At the r2SCAN level, the (110) face of Hf₃NZr₆ (Cmc2₁) (film thickness 8.3 Å) shows a mean distance to the nearest neighbour of 2.477 Å, a distance between the film's outermost nuclei of 6.406 Å and a shortest distance between two atoms of 2.151 Å. At the HSE06 level, the (100) face of FeMn₂ (C2/m) (film thickness 4.3 Å) shows a work function of 4.6 eV. At the PBEsol level, a lutetium atom occupying a magnesium lattice site (4-fold site) in low-pressure BMg₃N₃ (1 in every 24 substituted) (remark: doubtful) shows a net spin moment of the cell of 0.556 μB and a largest spin moment on one atom of 0.006 μB. At the PBEsol level, In₈Pd₃PtZr₄ (I4/mmm) shows a volume of 19 Å³/atom. At the TPSS level, zinc-blende ZnS (F-43m) shows a calculated widest gap near the Fermi level of 2.345 eV and a calculated gap between filled and empty levels of 2.345 eV. When ZnS (F-43m) is measured, the band gap is 3.6 eV (sphalerite, at Γ). At the PET-OMat-S (machine-learned potential) level, Ge₂Ni₃Ru (Pmc2₁) shows a bulk modulus of 183 GPa. According to MS0, the (11-20) face of CrF₆Sr (R-3m) (film thickness 7.1 Å) has an ionization potential of 8.4 eV. At the HSE06 level, a neutral vanadium antisite on the lanthanum site in La₂O₆VZn (R-3) (calculated in a cell of 30 atoms) shows a calculated gap between filled and empty levels of 2.356 eV, a net spin moment of the cell of 5 μB and a largest spin moment on one atom of 1.724 μB. According to r2SCAN, a niobium atom occupying a molybdenum lattice site in MoNi₂Si₃ (R3m) (1 in every 4 substituted) has a lattice constant a of 3.760 Å, a lattice constant c of 20.17 Å, a mean distance from the doped site to its 10 nearest neighbours of 2.648 Å and a change in volume per atom of 0.744 %. According to LDA, Cl₂KRb (Fm-3m) (remark: doubtful: it includes the strain energy of another functional's geometry) has a formation energy of -2.1 eV/atom. According to r2SCAN, Ba₉In₄ (P-1) has a lattice constant a of 5.986 Å, a lattice constant b of 10.42 Å and a lattice constant c of 10.42 Å. According to rVV10, GePt₂Sc (Cmcm) (remark: doubtful: it includes the strain energy of another functional's geometry) has a formation energy of -0.9 eV/atom.